Simulation summary

Q: What does r²SCAN give for trigonal HfZrTi2W8 (P3m1) (-1.2% isotropic strain within the (0001) plane)?
A: The electronic DOS in a window of about ±0.4 eV centered on the Fermi energy is 0.518 states/eV per atom, the strain energy Es is 6.286 meV per atom and the mean in-plane stress σ∥ (positive = tensile) is -4.845 GPa.

Q: What does LDA give for an isolated sheet of CrNbS4?
A: The electronic DOS in a window of about ±0.4 eV centered on the Fermi energy is 0.471 states/eV per atom and the largest single-site spin moment (m_max) is 2.187 μB.